Computed values

the aqueous cleavage of the Si-N bond of Si(NH2)2(OH)-NHSiH3 (a cluster model of silicon nitride) by H3PO4, 3 further explicit waters, etchant at 1 mol/L, associative path by DLPNO-CCSD(T)/CBS//B3LYP-D4 plus ωB97M-V/SMD solvation (remark: this method missed its lab check; probably overstates the barrier, as another protonated group would leave first; ωB97M-V's Si-N barriers are far below those from measured etch rates) => Gibbs energy of activation at 25 °C taken as the largest increase from the reactants or any preceding minimum on or off the reaction path 61.5 kJ mol⁻¹, decadic logarithm of the Eyring–Polanyi rate per bond in s⁻¹ at 25 °C with etchant at 1 mol dm⁻³ 2.0
NH2-functionalized α-cristobalite SiO2(101) (4.9 groups nm⁻²), reaction NH2* + BuSH → SBu* + NH3 (BuSH = butanethiol), 1.63 nm² slab cell, gas phase at 10 Pa by transition-state theory on r2SCAN+rVV10 (remark: this method missed its lab check on sticking probabilities; a higher saddle may lie on the way; the slab has a lower form; the surface is metastable, as it has a lower form) => Arrhenius activation energy of the reaction from the adsorbed state at 250 °C 1.03 eV, base-10 logarithm of the Arrhenius A factor for reaction from the adsorbed precursor state in s⁻¹ at 250 °C 10.8, log10(k/s⁻¹) from the adsorbed state at 250 °C 0.8, log10 of the backward rate constant (s⁻¹) at 250 °C 10.7, log10 γ (γ = reaction probability per collision) at 250 °C -11.0
HCOOH adsorbed on hydroxylated monoclinic ZrO2(-111), with 4.5 bridging OH per nm², coverage 0.75 per nm², reacted: split into CHO2 (on Zr) and H (on O), 1 O-H bond opened by r2SCAN+rVV10 (remark: not checked against measurements; other products may be lower) => adsorption energy of the reacted state relative to the gas-phase molecule (negative if exothermic) -2.34 eV
Ca_Ga at the 180° (10-10) domain wall in wurtzite GaN, zigzag IDB*, defect charge -1 e, 1 defect/99 Å² of domain wall by HSE06 on r2SCAN+rVV10 geometries (remark: not checked against measurements; uncorrected for its images' field, which can attract the wall) => defect binding energy at the domain wall, where positive values favour binding 0.188 eV, absolute difference in defect energy between the two domains 0.000 eV
gas-phase oxidative addition Ir(acac)(cod) + NH3 → IrH(acac)(NH2)(cod), acac: acetylacetonate, cod: 1,5-cyclooctadiene by transition-state theory with Eckart tunneling on PW6B95-D3(BJ)//ωB97X-D3(BJ) (remark: the same calculation in ωB97M-V missed its lab check on rates; may be far slower at low pressure) => log10 k at 100 °C (high-pressure limit, k in cm³ molecule⁻¹ s⁻¹) -33.9, log10 k at 200 °C (high-pressure limit, k in cm³ molecule⁻¹ s⁻¹) -29.6, log10 k at 300 °C (high-pressure limit, k in cm³ molecule⁻¹ s⁻¹) -26.7, log10 k at 400 °C (high-pressure limit, k in cm³ molecule⁻¹ s⁻¹) -24.7
gaseous BiI2, name: bismuth diiodide by ωB97M-V//ωB97X-D3(BJ) (remark: not checked against measurements; probably a little low, as the bonds to iodine come out too short) => EA_v 2.20 eV, vertical detachment energy of the anion 3.58 eV
amorphous mixed oxide of indium, gallium and zinc in the atomic proportions 10:1:1, In atom (bonded to 6 O; 2.97 Å from the defect) at interstitial H (charge -1; as H on metal; nearest metals In at 1.9 Å, In at 1.9 Å, In at 2.4 Å, Zn at 2.7 Å and In at 3.0 Å) by HSE06 on r2SCAN geometries (remark: such values missed their lab check, which had only other elements; a learned potential made the glass; usually not the lowest form at this charge) => ¹¹⁵In C_Q 161 MHz
CH3CHO/Ir(211) by detailed balance with unit sticking on rev-vdW-DF2 (remark: this method missed its lab check on binding energies) => base-10 logarithm of the desorption rate constant in s⁻¹ at 200 °C 0.5, base-10 logarithm of the desorption rate constant in s⁻¹ at 300 °C 3.4, base-10 logarithm of the desorption rate constant in s⁻¹ at 400 °C 5.5
gaseous SiHFCl, name: chlorofluorosilyl radical by ωB97M-V//ωB97X-D3(BJ) => Si 3p AO contribution to the ionized MO (vertical ionization) 45 %, Si 3s AO contribution to the ionized MO (vertical ionization) 20 %, Cl 3p AO contribution to the ionized MO (vertical ionization) 14 %, H 1s AO contribution to the ionized MO (vertical ionization) 8 %, F 2p AO contribution to the ionized MO (vertical ionization) 6 %, share of the vertical-ionization hole orbital not accounted for by the isolated atoms' occupied shells 5 %
a-InGaO (In:Ga = 3:1), In atom (bonded to 5 O; 3.90 Å from the defect) at an O vacancy (charge +2; the missing O was bonded to 3 In; nearest metals In at 2.2 Å, In at 2.3 Å, In at 2.3 Å, In at 3.6 Å and In at 3.6 Å) by DFT (r2SCAN) (remark: such values missed their lab check, which had only other elements; a learned potential made the glass; the sign means little, as η is near 1) => ¹¹⁵In C_Q -165 MHz, asymmetry parameter of the nuclear quadrupole interaction 0.94
wurtzite-type AlN with indium substituted on 12.5% and gadolinium on 12.5% of the cation sites, cell and ions relaxed to zero stress, single Al36In6Gd6N48 SQS cell by DFT (PBEsol) (remark: the same calculation in r2SCAN+rVV10 missed its lab check) => electromechanical coupling coefficient k_t² 8.2 %
bare (001) face of tetragonal-phase SrTiO3, terminated by a TiO2 plane, etch step *Ti + *OH + HCl(g) → *Ti-Cl + H2O(g) (HCl turning OH into H2O, with its Cl going to Ti; once the site has reacted with 1 HCl), simulation cell with a 1.21 nm² cross-section parallel to the surface by r2SCAN+rVV10 (remark: not checked against measurements; a better way to the gas may need less) => product desorption energy 1.34 eV
a Si dangling bond (backed by three O) with added SH near the interface of SiO2 on Si(001), 3.1 Å into the amorphous SiO2 from interface 1 by hybrid DFT (HSE06) (remark: one site in one model; shallow levels aren't counted; a lower structure may be missing) => defect charge stable across the Si bandgap 0.00 e
Rh2Si (space group Pnma), interstitial Rh, in an open site, not as a dumbbell, lowest such form found by PBEsol + dilute-defect thermodynamics with r2SCAN vibrations (remark: not checked against measurements) => log10 c_eq (per lattice site) at 400 °C, stoichiometric composition -29.0, log₁₀ of the thermal-equilibrium defect concentration per lattice site at 400 °C for an 0.2 at.% Rh excess -26.1, log₁₀ of the thermal-equilibrium defect concentration per lattice site at 400 °C for an 0.2 at.% Si excess -33.9
MoOCl2 on a tetragonal MoSi2(110) surface terminated by both Mo and Si atoms by r2SCAN+rVV10//rev-vdW-DF2 (remark: the same calculation in rev-vdW-DF2 missed its lab check) => surface binding energy of the adsorbate, E_b (negative if bound) -4.58 eV, formation energy w.r.t. Mo(s) + HCl(g) + H2O(g) + H2(g) -3.61 eV
electron-impact fragmentation of IrI(CO) gas into the cation Ir(CO)⁺ and the atomic anion I⁻ by B2GP-PLYP-D3(BJ)//ωB97X-D3(BJ) (remark: not checked against measurements; a ground state's spin is unsure) => thermochemical reaction threshold ΔE(0 K) 8.07 eV